DFT results

calcium zinc phosphide (CaZn2P2) (space group P-3m1) by LAK -> net magnetization 0.00 Bohr magnetons per atom
strontium tin selenide (SrSn2Se5) (space group Pccn) by PET-MAD, harmonic, on a structure that the potential relaxed and DFT didn't -> wavenumber of the lowest-lying q = 0 optical phonon computed with an ML potential (negative for an unstable mode) -11 1/cm, MLIP highest zone-center phonon frequency without the non-analytical correction 247 1/cm, MLIP-predicted frequency of the softest cell-doubling mode (negative for an unstable mode) -6 1/cm, wavenumber of the largest imaginary mode from a machine-learned force field (written as negative, 0 if absent) -11 1/cm, phonon ω_max (MLIP) 247 1/cm
CoNi6Ga (space group P-6m2) by r2SCAN -> ΔE_f -0.12 eV/atom
iron scandium tantalum sulfide (FeSc2TaS6) (space group P-31m) by HSE06 -> calculated min. direct gap 0.59 eV, density 4.24 g/cm³
Ni2VAl (space group Fm-3m) by r2SCAN -> K_0 201 GPa
cobalt ruthenium arsenide (CoRu3As8) (space group P2/m) by r2SCAN -> K_0 152 GPa
Al2 As4 Be1 Ge2 (space group Pc) by r2SCAN+rVV10 -> average volume per atom 21.4 Å³ per atom
InSi6 (space group P-3m1) by r2SCAN -> net magnetization 0.00 Bohr magnetons per atom
Sr2CoSe4 (space group P21/c) by r2SCAN -> density 5.18 g/cm³, formation energy with respect to competing phases 70 meV atom⁻¹, cohesion energy 4.06 eV/atom, DOS at E_F 0.17 per eV per atom
B1 H1 Mg1 O2 (space group C2) by r2SCAN+rVV10 -> average volume per atom 14.8 Å³ per atom
C2 Cr1 Mg2 N2 Th1 (space group P63/mmc) by PBEsol -> maximum local magnetic moment 1.15 Bohr magnetons, μ_0M_s 0.00 T, magnitude of the spin polarization at the Fermi level 0.00 %, E(lowest non-FM order) − E(FM) -91 meV per magnetic atom
O6 Si1 Sr2 Ti1 (space group P21/c) by r2SCAN+rVV10 -> density 4.32 g/cm³, formation energy with respect to competing phases 80 meV atom⁻¹, cohesion energy 6.41 eV/atom
Er2Al3N5 (space group Cmc21) by r2SCAN (remark: 4f levels left out) -> calculated band-gap energy 3.14 eV
BaSrAlTaO6 (space group F-43m), (110) surface by r2SCAN (remark: may be polar) -> E_surf 3.61 J m-2
tantalum osmium silicide (Ta2OsSi) (space group P42/n), (130)-oriented surface by PBEsol -> vacuum work function 4.45 eV
TaBF8 (space group P212121) by r2SCAN+rVV10 -> calculated min. direct gap 6.26 eV